Computed values

Task: estimate the HSE06 result for CdAt2 (I-42d, no. 122).
Answer: computed VBM–CBM gap 2.54 eV

Task: estimate the GGA-PBEsol result for MnCo2Zn3 (Cmmm) (-0.5% biaxial strain in the (001) plane).
Answer: longest center-to-vertex distance in the Co coordination polyhedron 2.579 Å and out-of-plane strain normal to (001) 0.717 %

Q: What does r2SCAN+D4 give for C12H12S4 (P21/c) (at 4 GPa)?
A: The computed VBM–CBM gap is 1.19 eV.

Q: What does GGA-PBEsol give for MgB2Se4 (I4/m, no. 87)?
A: The B_0 is 35 GPa.

Q: What does HSE06 give for ZnHfO3 (R-3)?
A: The computed VBM–CBM gap is 5.79 eV.

Task: estimate the GGA-PBEsol result for Na3AuTe2 (I4132, no. 214) ([111] axis strained uniaxially by +1.2%).
Answer: volume per atom 30.0 Å^3/atom

Task: estimate the r²SCAN result for ordered Ba0.5Ca0.5SrZnBi2 (Cm, no. 8) (+3% equibiaxial strain in (001), other strain components zero).
Answer: ⟨d_NN⟩ 3.093 Å, d_min(Ca–first shell) 3.191 Å and longest center-to-vertex distance in the Ca coordination polyhedron 3.467 Å

Q: What does OFR2 give for BaCa2NP (P4/mmm, no. 123)?
A: The volume per atom is 24.0 Å^3/atom.

Q: What does PBEsol+DMFT give for ZrPdSi (P63mc, no. 186)?
A: The computed VBM–CBM gap is 0.00 eV.

Q: What does HSEsol give for LuIrAl (P-62m, no. 189) (with the lattice vectors of UIrAl)?
A: The computed VBM–CBM gap is 0.00 eV.

Task: estimate the PET-OMat-S (machine-learned potential) result for Ru3Co2NiAl2 (P4/mmm, no. 123).
Answer: volume per atom 12.6 Å^3/atom

Q: What does PET-OMat-S (machine-learned potential) give for RhCo6Al (P-6m2, no. 187)?
A: The Voigt–Reuss–Hill shear modulus is 73.49 GPa, the Young's modulus (Voigt–Reuss–Hill average) is 178.9 GPa, the elastic stiffness coefficient c11 is 205.7 GPa, the elastic stiffness coefficient c12 is 81.46 GPa, the elastic stiffness coefficient c13 is 25.36 GPa and the elastic stiffness coefficient c33 is 274.0 GPa.

Task: estimate the HSE06 result for Al5N3As2 (C2, no. 5) (remark: doubtful).
Answer: directionally averaged hole effective mass (harmonic mean) 1.209 m0

Task: estimate the SCAN result for CsAlTe2 (C2/c).
Answer: directionally averaged hole effective mass (harmonic mean) 0.922 m0

Q: What does SevenNet-l3i5 (machine-learned potential) give for SrCaAuN (Cmcm, no. 63)?
A: The Voigt–Reuss–Hill shear modulus is 25.00 GPa, the Young's modulus (Voigt–Reuss–Hill average) is 63.47 GPa, the Poisson's ratio from the Hill-averaged bulk and shear moduli is 0.270, the longitudinal sound speed in the polycrystalline material is 3.540 km/s, the transverse sound velocity v_t of the polycrystalline aggregate is 1.988 km/s and the Debye characteristic temperature from elastic data is 234.3 K.

Task: estimate the MACE-MPA-0 (machine-learned potential) result for MnFeCo16 (C2/m, no. 12).
Answer: Voigt–Reuss–Hill shear modulus 87.88 GPa, Young's modulus (Voigt–Reuss–Hill average) 224.7 GPa, Poisson's ratio from the Hill-averaged bulk and shear moduli 0.278, longitudinal sound speed in the polycrystalline material 5.710 km/s, transverse sound velocity v_t of the polycrystalline aggregate 3.164 km/s and Debye characteristic temperature from elastic data 470.8 K

Q: What does PET-MAD-S 1.6+D3(BJ) (machine-learned potential) give for Po3Bi2 (R-3m, no. 166)?
A: The Voigt–Reuss–Hill shear modulus is 14.46 GPa, the Young's modulus (Voigt–Reuss–Hill average) is 38.58 GPa, the elastic stiffness coefficient c11 is 58.06 GPa, the elastic stiffness coefficient c12 is 24.00 GPa, the elastic stiffness coefficient c13 is 33.51 GPa and the elastic stiffness coefficient c33 is 50.52 GPa.

Task: estimate the GGA-PBEsol result for Sn3Si5C6Ge2 (P3m1) (-0.8% biaxial strain in the (0001) plane).
Answer: mean density of states in a window of roughly ±0.4 eV centred on E_F 0.160 states/eV per atom

Task: estimate the GGA-PBEsol result for Ti3ZrC3 (Cmcm).
Answer: volume per atom 12.0 Å^3/atom

Q: What does HSE06+BSE give for GeH3Cl (Cmc21, no. 36) (external pressure of 4 GPa)?
A: The binding energy E_b of the lowest-energy direct exciton is 0.660 eV, the lowest bright exciton energy is 5.383 eV and the index of refraction at 589 nm (excitons included) is 2.026.

Task: estimate the PET-OMat-S (machine-learned potential) result for Mg3GeS2Se2 (Cmmm, no. 65) (remark: without LO-TO splitting).
Answer: highest optical phonon frequency at Γ 296 cm⁻¹

Q: What does AM05 give for IrRhZnAl (F-43m, no. 216) (remark: doubtful)?
A: The mean density of states in a window of roughly ±0.4 eV centred on E_F is 0.327 states/eV per atom.

Q: What does GGA-PBEsol give for MnO2 (Pnnm) (+1.5% biaxial strain in the (001) plane)?
A: The longest center-to-vertex distance in the Mn coordination polyhedron is 1.902 Å and the out-of-plane strain normal to (001) is -1.030 %.

Task: estimate the r²SCAN result for CdHg5S5Se (P3m1) (remark: without LO-TO splitting).
Answer: highest optical phonon frequency at Γ 285 cm⁻¹